Simulation summary

Within HSE06, Al2PtBa2 in R-3m, No. 166 is found to have a formation enthalpy of -0.64 eV per atom. Ti3Se in Cmcm, No. 63 was studied in LDA (remark: doubtful: it includes the strain energy of another functional's geometry), where its formation enthalpy equals -0.69 eV per atom. CsLiSO4 in F-43m was studied in SevenNet-0 (machine-learned potential), where its formation enthalpy equals -1.93 eV per atom. Within SevenNet-l3i5 (machine-learned potential), SnNiCa in P4/nmm, No. 129 is found to have a formation enthalpy of -0.47 eV per atom. GaAlSSe2 in Cc was studied in LDA, where its formation enthalpy equals -0.80 eV per atom. Within HSE06, In2VNb5 in I4/mmm, No. 139 is found to have a formation enthalpy of -0.08 eV per atom. Within rSCAN, Ca4SeTe3 in R3m (remark: doubtful: it includes the strain energy of another functional's geometry) is found to have a formation enthalpy of -1.70 eV per atom. Within r2SCAN, Cd2Mg2CsAs3 in Pmmm, No. 47 is found to have a formation enthalpy of -0.61 eV per atom. TiZrTe6 in Pm, No. 6 was studied in LDA (remark: doubtful: it includes the strain energy of another functional's geometry), where its formation enthalpy equals -0.62 eV per atom. Within r2SCAN+rVV10, BaIn2Cl2Br2 in C2/m, No. 12 is found to have a formation enthalpy of -1.67 eV per atom. SrPdSb in P-6m2 was studied in r2SCAN, where its formation enthalpy equals -1.02 eV per atom. Within r2SCAN, Ba2AlTe4 in P21/m is found to have a formation enthalpy of -1.42 eV per atom. NaCO3 in R-3c, No. 167 was studied in r2SCAN, where its formation enthalpy equals -1.41 eV per atom. Within PBEsol, NaPrSe2 in R-3m is found to have a formation enthalpy of -1.63 eV per atom. GaB4P4Sb in Imm2, No. 44 was studied in HSE06, where its formation enthalpy equals -0.15 eV per atom. Ga3BP3Bi in Amm2, No. 38 was studied in r2SCAN, where its formation enthalpy equals -0.19 eV per atom. Within LDA, ZnCdCa2Se4 in R3m, No. 160 is found to have a formation enthalpy of -1.10 eV per atom. CdV2Te4 in C2/m was studied in PBEsol, where its formation enthalpy equals -0.26 eV per atom. Sc2CdO4 in R3m was studied in MACE-MPA-0 (machine-learned potential), where its formation enthalpy equals -2.87 eV per atom. Within PBEsol, half-Heusler BiRhHf is found to have a formation enthalpy of -0.66 eV per atom. Within BLYP, Cd2RuSc2 in I4/mmm, No. 139 (remark: doubtful: it relaxed to a cell whose proportions differ from the given one's by over 8%) is found to have a formation enthalpy of -0.46 eV per atom. Within TM, Zn3PbTe4 in P-43m, No. 215 is found to have a formation enthalpy of -0.18 eV per atom. Within rVV10, Ti2Zr2Se3S5 in Cm, No. 8 is found to have a formation enthalpy of -1.41 eV per atom. NaZnBi in P63mc was studied in PBEsol, where its formation enthalpy equals -0.19 eV per atom.